Relaxed structures from a DFT study of In on Ge's site at the perfect screw dislocation in Ge (Fd-3m)

They can include metastable forms and reference structures, such as a clean host or a free molecule. Learned potentials proposed many of the starting structures, and made any amorphous part.

The defect in the dipole's cell (Ge575In, charge -1), relaxed in r2SCAN:
576
Lattice="21.2816 -19.7002 2.0054 20.7081 19.7002 -2.014 0 0 16.0607" pbc="T T T"
Ge 30.173 10.252 -1.01
Ge 27.838 9.482 -0.783
Ge 13.867 6.903 -0.655
Ge 13.871 9.361 -0.719
Ge 25.513 6.217 -0.58
Ge 16.188 10.207 -0.581
Ge 23.174 10.29 -0.57
Ge 25.487 13.591 -0.61
Ge 18.554 6.139 -0.487
Ge 20.868 6.985 -0.479
Ge 20.856 9.445 -0.524
Ge 16.185 12.669 -0.548
Ge 23.165 12.751 -0.517
Ge 18.5 13.51 -0.472
Ge 18.587 3.682 -0.34
Ge 18.475 15.969 -0.337
Ge 20.781 16.826 -0.315
Ge 20.717 19.28 -0.059
Ge 16.447 0.379 -0.029
Ge 40.815 0.406 -0.002
Ge 14.19 -0.476 0.052
Ge 5.838 0.471 0.085
Ge 30.086 0.569 0.229
Ge 25.761 -3.652 0.43
Ge 14.117 -2.939 0.376
Ge 5.714 2.92 0.375
Ge 36.071 3.626 0.39
Ge 33.756 2.765 0.512
Ge 28.075 -2.794 0.6
Ge 8.048 3.669 0.632
Ge 11.827 -6.296 0.745
Ge 11.837 -3.876 0.668
Ge 8.046 6.147 0.738
Ge 30.466 -6.988 0.878
Ge 31.354 6.972 0.871
Ge 31.36 9.432 0.944
Ge 30.467 -9.451 0.956
Ge 10.36 9.415 1.019
Ge 9.473 -6.987 1.079
Ge 10.362 6.948 1.097
Ge 32.776 -6.169 1.231
Ge 28.999 6.275 1.199
Ge 12.696 10.193 1.241
Ge 32.768 -3.689 1.334
Ge 28.986 3.857 1.272
Ge 26.677 10.289 1.279
Ge 26.674 12.757 1.343
Ge 7.065 -2.776 1.437
Ge 12.754 2.796 1.409
Ge 15.051 6.106 1.402
Ge 17.361 9.402 1.443
Ge 24.348 9.474 1.419
Ge 15.01 13.485 1.448
Ge 26.687 2.949 1.548
Ge 22.042 6.169 1.535
Ge 17.371 6.943 1.494
Ge 24.357 7.016 1.453
Ge 19.678 10.246 1.484
Ge 19.667 12.704 1.529
Ge 21.981 13.549 1.516
Ge 4.749 -3.641 1.56
Ge 35.103 -2.939 1.586
Ge 15.072 3.644 1.554
Ge 10.754 -0.569 1.675
Ge 19.762 2.858 1.703
Ge 22.069 3.709 1.676
Ge 21.948 16.006 1.661
Ge 34.994 -0.488 1.865
Ge 26.606 0.52 1.868
Ge 17.542 -0.452 2.041
Ge 24.375 -0.38 1.969
Ge 2.292 0.439 1.986
Ge 12.971 0.368 1.967
Ge 19.842 0.403 1.987
Ge 37.308 0.376 1.975
Ge 6.974 -0.341 2.115
Ge 20.039 -16.839 2.27
Ge 22.345 -15.984 2.295
Ge 22.258 -3.689 2.317
Ge 17.599 -2.909 2.283
Ge 37.253 2.825 2.348
Ge 22.32 -13.526 2.433
Ge 19.96 -6.996 2.443
Ge 15.291 -3.754 2.385
Ge 24.567 -2.83 2.375
Ge 4.543 3.74 2.388
Ge 17.657 -12.763 2.473
Ge 24.635 -12.686 2.513
Ge 17.65 -10.301 2.526
Ge 19.968 -9.457 2.486
Ge 15.303 -6.211 2.524
Ge 22.274 -6.15 2.458
Ge 15.337 -13.604 2.562
Ge 24.634 -10.226 2.55
Ge 26.959 -6.923 2.638
Ge 10.626 -2.895 2.614
Ge 32.558 3.669 2.645
Ge 12.987 -9.494 2.731
Ge 26.951 -9.381 2.694
Ge 12.991 -7.045 2.739
Ge 29.305 -6.143 2.819
Ge 29.299 -3.676 2.75
Ge 30.205 0.61 2.801
Ge 9.201 3.005 2.766
Ge 32.561 6.128 2.798
Ge 9.103 0.595 3.049
Ge 30.175 10.263 3.011
Ge 33.978 -7.053 3.239
Ge 8.299 -6.131 3.16
Ge 30.225 2.995 3.171
Ge 11.55 6.11 3.176
Ge 8.315 -3.657 3.281
Ge 11.553 3.64 3.319
Ge 27.844 7.014 3.274
Ge 13.863 9.398 3.303
Ge 27.845 9.475 3.265
Ge 31.619 -2.894 3.363
Ge 13.873 6.932 3.367
Ge 16.189 10.215 3.435
Ge 23.17 10.281 3.442
Ge 25.483 13.577 3.392
Ge 18.547 6.13 3.526
Ge 25.521 6.198 3.458
Ge 20.864 6.977 3.532
Ge 20.853 9.437 3.488
Ge 16.179 12.674 3.467
Ge 23.163 12.74 3.494
Ge 18.494 13.518 3.544
Ge 36.28 -3.756 3.59
Ge 3.544 -2.837 3.629
Ge 16.265 2.817 3.621
Ge 25.546 3.74 3.586
Ge 38.587 -2.91 3.693
Ge 23.24 2.893 3.706
Ge 18.577 3.67 3.671
Ge 18.469 15.978 3.682
Ge 20.775 16.828 3.705
Ge 38.535 -0.452 3.932
In 28.03 -0.358 3.88
Ge 3.379 -0.393 3.983
Ge 21.017 -0.417 4.025
Ge 16.309 0.371 3.993
Ge 23.303 0.437 3.989
Ge 34.014 0.367 4.013
Ge 40.836 0.403 3.987
Ge 20.695 19.282 3.985
Ge 13.99 -0.491 4.102
Ge 5.637 0.458 4.066
Ge 31.797 -0.55 4.243
Ge 23.521 -16.808 4.275
Ge 18.859 -16.029 4.314
Ge 18.772 -3.727 4.308
Ge 21.079 -2.873 4.288
Ge 18.795 -6.185 4.444
Ge 14.114 -2.94 4.39
Ge 5.712 2.921 4.392
Ge 36.066 3.646 4.422
Ge 18.83 -13.569 4.459
Ge 25.807 -13.504 4.524
Ge 21.145 -12.726 4.452
Ge 21.136 -10.267 4.496
Ge 23.453 -9.429 4.543
Ge 16.481 -7.024 4.518
Ge 23.446 -6.972 4.491
Ge 25.771 -3.673 4.455
Ge 14.175 -12.773 4.619
Ge 16.485 -9.482 4.551
Ge 25.758 -6.13 4.598
Ge 11.781 -3.69 4.644
Ge 33.75 2.798 4.553
Ge 28.129 -12.689 4.701
Ge 14.172 -10.322 4.688
Ge 28.129 -10.232 4.718
Ge 11.782 -6.169 4.747
Ge 28.094 -2.878 4.664
Ge 7.991 3.857 4.688
Ge 8.001 6.276 4.769
Ge 30.465 -6.993 4.909
Ge 31.353 6.947 4.873
Ge 30.461 -9.452 4.976
Ge 10.365 9.422 5.038
Ge 31.354 9.414 4.955
Ge 9.467 -6.97 5.106
Ge 10.357 6.963 5.106
Ge 32.82 -6.297 5.234
Ge 29.039 6.127 5.225
Ge 32.832 -3.875 5.305
Ge 29.034 3.64 5.312
Ge 12.693 10.21 5.287
Ge 26.658 10.312 5.292
Ge 7.074 -2.818 5.418
Ge 15.05 6.09 5.414
Ge 24.341 9.474 5.435
Ge 26.657 12.768 5.362
Ge 12.764 2.757 5.455
Ge 17.37 6.937 5.509
Ge 24.347 7.016 5.469
Ge 17.362 9.399 5.457
Ge 19.681 10.243 5.496
Ge 19.672 12.705 5.539
Ge 15.015 13.484 5.473
Ge 21.988 13.553 5.527
Ge 4.755 -3.663 5.561
Ge 35.111 -2.94 5.602
Ge 26.688 2.914 5.622
Ge 15.08 3.622 5.572
Ge 22.034 6.172 5.551
Ge 9.072 0.548 5.689
Ge 19.755 2.859 5.715
Ge 22.061 3.713 5.688
Ge 21.96 16.012 5.671
Ge 35.204 -0.478 5.935
Ge 17.538 -0.456 6.004
Ge 6.856 -0.39 5.979
Ge 24.497 -0.381 6.034
Ge 19.822 0.403 5.973
Ge 37.457 0.377 6.011
Ge 26.791 0.475 5.978
Ge 12.853 0.322 6.13
Ge 2.288 0.436 6.054
Ge 20.045 -16.844 6.281
Ge 22.351 -15.995 6.306
Ge 22.255 -3.687 6.333
Ge 17.59 -2.911 6.288
Ge 22.325 -13.536 6.447
Ge 15.285 -3.761 6.403
Ge 24.567 -2.836 6.383
Ge 37.278 2.821 6.355
Ge 4.54 3.738 6.402
Ge 17.658 -12.754 6.493
Ge 24.64 -12.696 6.529
Ge 17.652 -10.294 6.545
Ge 19.969 -9.453 6.505
Ge 19.962 -6.994 6.464
Ge 15.302 -6.219 6.53
Ge 22.277 -6.149 6.473
Ge 15.341 -13.593 6.591
Ge 24.63 -10.239 6.565
Ge 26.948 -6.965 6.644
Ge 9.202 2.871 6.633
Ge 12.978 -9.498 6.715
Ge 26.956 -9.427 6.705
Ge 12.979 -7.038 6.703
Ge 29.279 -3.734 6.732
Ge 32.501 3.629 6.692
Ge 10.627 -3.023 6.776
Ge 32.52 6.106 6.819
Ge 29.283 -6.182 6.867
Ge 31.701 -0.613 6.904
Ge 30.171 10.25 7.02
Ge 10.724 -0.614 7.062
Ge 8.278 -6.129 7.185
Ge 31.62 -3.027 7.224
Ge 11.529 6.105 7.184
Ge 27.833 7.021 7.235
Ge 27.837 9.473 7.247
Ge 33.975 -7.033 7.305
Ge 8.276 -3.66 7.329
Ge 11.512 3.631 7.302
Ge 13.872 9.361 7.31
Ge 30.186 2.863 7.353
Ge 13.867 6.902 7.375
Ge 16.188 10.206 7.449
Ge 25.486 13.59 7.419
Ge 18.553 6.139 7.543
Ge 25.512 6.212 7.475
Ge 20.856 9.445 7.506
Ge 23.173 10.29 7.459
Ge 16.186 12.667 7.483
Ge 23.164 12.751 7.512
Ge 36.28 -3.758 7.604
Ge 3.566 -2.841 7.634
Ge 16.282 2.825 7.647
Ge 25.527 3.762 7.61
Ge 20.867 6.984 7.551
Ge 18.501 13.509 7.558
Ge 38.584 -2.909 7.72
Ge 23.226 2.893 7.716
Ge 18.587 3.68 7.69
Ge 18.477 15.968 7.694
Ge 20.782 16.825 7.715
Ge 33.833 0.315 7.865
Ge 38.543 -0.455 8.005
Ge 3.52 -0.393 8.005
Ge 20.964 -0.42 8.025
Ge 16.448 0.378 8
Ge 23.258 0.433 7.971
Ge 40.82 0.407 8.033
Ge 20.723 19.28 7.974
Ge 14.19 -0.477 8.081
Ge 27.824 -0.391 8.07
Ge 5.838 0.47 8.115
Ge 23.515 -16.806 8.302
Ge 18.873 -16.02 8.325
Ge 18.758 -3.726 8.32
Ge 21.063 -2.876 8.298
Ge 30.053 0.539 8.303
Ge 14.116 -2.94 8.405
Ge 5.715 2.918 8.405
Ge 36.069 3.621 8.422
Ge 18.841 -13.563 8.471
Ge 25.809 -13.505 8.549
Ge 21.154 -12.719 8.463
Ge 21.144 -10.261 8.51
Ge 16.466 -7.031 8.536
Ge 23.453 -6.961 8.507
Ge 18.781 -6.186 8.458
Ge 25.752 -3.665 8.455
Ge 33.753 2.753 8.539
Ge 14.144 -12.778 8.638
Ge 16.471 -9.49 8.568
Ge 23.46 -9.42 8.556
Ge 25.773 -6.127 8.607
Ge 28.073 -2.824 8.611
Ge 14.144 -10.309 8.702
Ge 11.837 -3.878 8.697
Ge 8.048 3.666 8.663
Ge 28.123 -12.671 8.77
Ge 28.127 -10.219 8.767
Ge 11.826 -6.297 8.775
Ge 8.047 6.145 8.77
Ge 30.469 -7.001 8.932
Ge 31.346 6.965 8.898
Ge 30.468 -9.46 9.004
Ge 31.356 9.427 8.975
Ge 9.472 -6.989 9.111
Ge 10.364 6.942 9.132
Ge 10.364 9.407 9.058
Ge 28.991 6.27 9.232
Ge 32.778 -6.173 9.264
Ge 28.981 3.849 9.303
Ge 12.698 10.191 9.273
Ge 26.675 10.289 9.307
Ge 32.774 -3.69 9.356
Ge 12.753 2.794 9.437
Ge 15.051 6.106 9.431
Ge 26.674 12.757 9.372
Ge 7.064 -2.776 9.467
Ge 17.37 6.943 9.523
Ge 24.349 7.028 9.489
Ge 17.361 9.402 9.473
Ge 24.343 9.484 9.454
Ge 19.678 10.246 9.513
Ge 15.012 13.484 9.478
Ge 21.98 13.551 9.545
Ge 4.749 -3.642 9.59
Ge 35.106 -2.939 9.616
Ge 26.699 2.917 9.612
Ge 15.07 3.644 9.583
Ge 22.038 6.171 9.568
Ge 19.668 12.705 9.559
Ge 10.752 -0.57 9.702
Ge 19.758 2.858 9.735
Ge 22.064 3.71 9.708
Ge 21.949 16.008 9.691
Ge 34.983 -0.488 9.895
Ge 24.371 -0.396 10.034
Ge 2.295 0.44 10.018
Ge 12.968 0.366 9.994
Ge 19.829 0.404 10.024
Ge 37.303 0.375 10.007
Ge 26.633 0.452 9.98
Ge 17.531 -0.453 10.075
Ge 6.974 -0.342 10.145
Ge 20.041 -16.838 10.301
Ge 22.347 -15.983 10.326
Ge 22.238 -3.696 10.344
Ge 17.594 -2.911 10.314
Ge 15.287 -3.757 10.416
Ge 24.544 -2.843 10.392
Ge 37.256 2.824 10.377
Ge 4.545 3.741 10.419
Ge 22.322 -13.525 10.465
Ge 17.654 -12.766 10.504
Ge 24.636 -12.684 10.544
Ge 19.965 -9.46 10.517
Ge 19.956 -7 10.474
Ge 22.27 -6.155 10.487
Ge 15.333 -13.61 10.592
Ge 17.647 -10.304 10.558
Ge 24.635 -10.224 10.581
Ge 15.3 -6.214 10.554
Ge 10.625 -2.895 10.643
Ge 26.952 -9.381 10.726
Ge 26.957 -6.923 10.664
Ge 29.306 -3.656 10.746
Ge 32.544 3.636 10.676
Ge 12.982 -9.5 10.762
Ge 12.987 -7.049 10.77
Ge 9.201 3.003 10.797
Ge 32.542 6.106 10.824
Ge 29.297 -6.131 10.862
Ge 30.098 0.588 10.949
Ge 30.173 10.264 11.041
Ge 9.103 0.593 11.079
Ge 8.298 -6.131 11.19
Ge 30.192 3 11.225
Ge 11.553 6.104 11.207
Ge 33.981 -7.055 11.27
Ge 8.315 -3.657 11.311
Ge 11.555 3.635 11.35
Ge 27.84 7.021 11.303
Ge 13.865 9.397 11.333
Ge 27.841 9.48 11.293
Ge 31.624 -2.898 11.388
Ge 13.874 6.93 11.398
Ge 25.483 13.579 11.421
Ge 25.517 6.205 11.486
Ge 20.851 9.44 11.519
Ge 16.19 10.215 11.465
Ge 23.166 10.292 11.473
Ge 16.18 12.674 11.498
Ge 23.161 12.748 11.525
Ge 36.28 -3.757 11.621
Ge 25.539 3.746 11.614
Ge 18.543 6.133 11.556
Ge 20.858 6.981 11.562
Ge 18.495 13.518 11.574
Ge 38.588 -2.911 11.723
Ge 3.545 -2.836 11.659
Ge 16.259 2.817 11.65
Ge 23.234 2.894 11.737
Ge 18.571 3.673 11.7
Ge 18.469 15.978 11.712
Ge 20.775 16.829 11.735
Ge 27.973 -0.337 11.914
Ge 38.535 -0.452 11.96
Ge 3.382 -0.392 12.014
Ge 16.295 0.371 12.022
Ge 23.285 0.438 12.029
Ge 33.97 0.37 12.03
Ge 40.836 0.404 12.016
Ge 20.695 19.283 12.014
Ge 13.981 -0.492 12.131
Ge 21.001 -0.418 12.059
Ge 5.639 0.458 12.097
Ge 23.523 -16.807 12.306
Ge 18.861 -16.027 12.344
Ge 18.766 -3.73 12.339
Ge 21.071 -2.874 12.319
Ge 31.757 -0.573 12.317
Ge 14.112 -2.94 12.421
Ge 5.713 2.921 12.422
Ge 36.067 3.645 12.45
Ge 18.833 -13.566 12.489
Ge 21.149 -12.719 12.482
Ge 21.142 -10.258 12.527
Ge 16.476 -7.03 12.549
Ge 23.456 -6.951 12.522
Ge 18.791 -6.188 12.475
Ge 25.746 -3.636 12.469
Ge 25.809 -13.502 12.555
Ge 14.162 -12.789 12.649
Ge 16.478 -9.489 12.581
Ge 23.462 -9.414 12.573
Ge 25.777 -6.105 12.625
Ge 28.064 -2.774 12.597
Ge 33.749 2.8 12.588
Ge 28.13 -12.688 12.732
Ge 14.163 -10.333 12.719
Ge 28.131 -10.231 12.749
Ge 11.779 -3.69 12.674
Ge 7.992 3.857 12.718
Ge 11.78 -6.169 12.777
Ge 8.003 6.276 12.799
Ge 30.465 -6.986 12.939
Ge 31.355 6.951 12.903
Ge 30.46 -9.449 13.008
Ge 31.355 9.417 12.984
Ge 9.465 -6.97 13.136
Ge 10.36 6.959 13.134
Ge 10.368 9.418 13.063
Ge 32.822 -6.298 13.264
Ge 32.828 -3.878 13.338
Ge 29.037 6.155 13.258
Ge 12.694 10.209 13.317
Ge 26.657 10.317 13.322
Ge 7.075 -2.817 13.449
Ge 29.038 3.679 13.353
Ge 15.05 6.09 13.446
Ge 26.657 12.772 13.392
Ge 12.764 2.756 13.487
Ge 17.369 6.938 13.541
Ge 24.34 7.028 13.491
Ge 17.362 9.4 13.488
Ge 24.338 9.484 13.461
Ge 19.68 10.245 13.528
Ge 15.014 13.485 13.502
Ge 4.756 -3.661 13.591
Ge 35.108 -2.939 13.63
Ge 26.706 2.925 13.628
Ge 15.079 3.622 13.604
Ge 22.03 6.175 13.578
Ge 19.671 12.706 13.57
Ge 21.987 13.556 13.559
Ge 9.072 0.548 13.721
Ge 19.748 2.861 13.742
Ge 22.054 3.716 13.717
Ge 21.959 16.015 13.703
Ge 35.185 -0.474 13.949
Ge 26.846 0.477 13.931
Ge 17.523 -0.457 14.03
Ge 6.857 -0.389 14.01
Ge 24.518 -0.379 14.042
Ge 19.801 0.405 13.998
Ge 37.444 0.377 14.031
Ge 2.288 0.437 14.084
Ge 12.852 0.322 14.163
Ge 20.047 -16.842 14.31
Ge 22.352 -15.993 14.336
Ge 17.588 -2.911 14.32
Ge 15.284 -3.762 14.434
Ge 22.253 -3.682 14.364
Ge 24.566 -2.827 14.421
Ge 37.277 2.822 14.384
Ge 4.541 3.74 14.431
Ge 22.328 -13.532 14.477
Ge 17.657 -12.754 14.522
Ge 19.97 -9.45 14.535
Ge 19.964 -6.99 14.493
Ge 22.281 -6.143 14.506
Ge 15.339 -13.594 14.62
Ge 24.643 -12.689 14.559
Ge 17.652 -10.293 14.575
Ge 24.635 -10.23 14.595
Ge 15.3 -6.219 14.561
Ge 12.978 -9.497 14.745
Ge 26.961 -9.415 14.733
Ge 12.979 -7.037 14.733
Ge 26.952 -6.948 14.674
Ge 29.263 -3.653 14.744
Ge 9.202 2.871 14.664
Ge 32.511 3.644 14.722
Ge 10.627 -3.022 14.808
Ge 29.276 -6.129 14.87
Ge 31.726 -0.613 14.94
Ge 32.526 6.116 14.85
Ge 10.724 -0.613 15.096
Ge 8.278 -6.127 15.215
Ge 11.53 6.105 15.214
Ge 33.975 -7.033 15.336
Ge 31.621 -3.021 15.259
Ge 11.513 3.631 15.333
Ge 27.834 7.033 15.27
Ge 8.276 -3.658 15.36
Ge 30.198 2.892 15.373
Ge 36.276 -3.758 15.634
Ge 25.523 3.771 15.617
Ge 38.581 -2.909 15.748
Ge 3.566 -2.84 15.665
Ge 16.282 2.826 15.678
Ge 23.224 2.895 15.738
Ge 33.847 0.326 15.899
Ge 38.535 -0.455 16.027
Ge 3.52 -0.392 16.036
Ge 20.961 -0.419 16.033
Ge 23.255 0.435 15.981
Ge 27.848 -0.36 16.062
Ge 23.515 -16.805 16.331
Ge 21.068 -2.871 16.333
Ge 18.873 -16.019 16.354
Ge 18.762 -3.724 16.351
Ge 18.841 -13.562 16.5
Ge 21.155 -12.718 16.492
Ge 21.146 -10.259 16.54
Ge 23.458 -6.955 16.539
Ge 18.783 -6.184 16.489
Ge 25.81 -13.503 16.578
Ge 16.474 -9.487 16.598
Ge 23.463 -9.415 16.586
Ge 16.468 -7.028 16.566
Ge 25.778 -6.117 16.64
Ge 14.149 -12.771 16.668
Ge 14.148 -10.304 16.732
Ge 28.124 -12.667 16.798
Ge 28.127 -10.214 16.794
